Ti₅Al₂C₃ MAX phase, aluminum-site germanium (Ge_Al), 1 in 8
functional: vdW-DF2
remark: doubtful: it includes the strain energy of another functional's geometry
substitution energy: -0.14 eV

YNi₄Zn₈ in C2/m, nickel-site platinum (Pt_Ni), 1 in 8
functional: r2SCAN+rVV10
density of states within about 0.4 eV of the Fermi level: 0.476 states/eV per atom